| Crystal | Space group | experiment | Method | Calculated energy band gap [eV] |
|---|---|---|---|---|
| CuFeO3 | R-3 | - | PBE0 | 2.55 |
| ZnIn2SiN4 | I-42m | - | HSE | 2.12 |
| chalcopyrite CuGaS2 | I-42d | band gap = 2.53 eV | DD-r²SCANH with spin-orbit coupling | 2.29 |
| Ca2MgIrO6 | P2_1/c | - | HSE | 1.64 |
| ordered CdTe0.25Se0.75 | Pmm2 | - | DD-RSH-CAM with spin-orbit coupling | 1.56 |
| Ba3PbCl4F4 | P4mm | - | HSE | 5.60 |
| Gd3SbO3 | C2/m | - | HSE | 1.11 |
| La2MgTiO6 | P2_1/c | - | HSE | 4.95 |
| zinc-blende CoO | - | - | r²SCAN | 0.67 |
| RbYO2 | R-3m | - | HSE | 5.16 |
| SnV4O12 | P-1 | - | HSE | 3.62 |
| BiAs2S4 | P1 | - | HSE | 1.84 |
| Sc2InO | Cmcm | - | HSE | 0.00 |
| BaMn2Bi2 | P-3m1 | - | r²SCAN | 0.45 |
| ordered Mg0.25Hg0.25Cd0.5Se | I-42m | - | HSE | 1.61 |
| MoAl4 | Cm | - | r²SCAN | 0.00 |
| Ac5Sb4Te | Immm | - | r²SCAN+rVV10 | 0.00 |
| MgHgSeS | P3m1 | - | r²SCAN+rVV10 | 0.93 |
| Zn2Al2S5 | P21 | - | evGW0 | 5.03 |
| Li2CdTiO4 | I-42m | - | HSEsol | 4.54 |
| BaCu2Te2 | Pnma | - | HSE | 1.28 |
| Sr3In8Sn3 | Immm | - | r²SCAN+rVV10 | 0.00 |
| Al2SiTe | I-42d | - | DD-RSH-CAM with spin-orbit coupling | 1.54 |
| ordered BeGeAs0.5P1.5 | C2 | - | HSE | 1.46 |